r2SCAN+D4 run on H3SBr in R3m, -1.5% uniaxial strain along [1-100] (remark: doubtful: it relaxed to a cell whose proportions differ from the given one's by over 8%) finished: cell volume per atom = 15.1 A^3/atom
EAM (force field) run on AlPt4Ti in Cmmm, +1% biaxial strain in the (001) plane (remark: doubtful: it relaxed to a cell whose proportions differ from the given one's by over 8%) finished: cell volume per atom = 15.5 A^3/atom